crystal	symmetry	functional	remark	result	observed
SrBi<sub>2</sub>S<sub>4</sub>	Pnma	r2SCAN+rVV10	-	magnetic moment per atom 0.00 μB/atom	-
Pb(IO<sub>3</sub>)<sub>2</sub>	C2/c	DFT-PBE	-	formation energy per atom -0.54 eV atom⁻¹	Pb(IO3)2 (phase not stated): formation enthalpy = -118.4 kcal/mol, or -0.5705 eV/atom (298 K)
NaBiCu<sub>2</sub>O<sub>4</sub>	Imm2	DFT (r2SCAN)	-	maximal altermagnetic spin-splitting energy 0.15 eV; avg. altermagnetic splitting ΔE<sub>avg</sub> 0.022 eV; E(lowest non-altermagnetic order) − E(lowest altermagnetic order) 7.8 meV per magnetic atom	-
Li3Ni4MnO8	P-1	DFT (r2SCAN)	the magnetic order is undecided	largest local moment 2.54 μ_B; μ<sub>0M</sub> 0.00 T; energy of the lowest non-ferromagnetic order relative to the ferromagnetic state -82 meV per magnetic atom	-